Computed values

According to WC, AsHg$_4$ in R$\bar{3}$m (remark: doubtful: it includes the strain energy of another functional's geometry) has a heat of formation of 0.2 eV atom⁻¹.
According to GGA-PBEsol, K2PbCuCl6 in Fm-3m has a heat of formation of -1.3 eV atom⁻¹.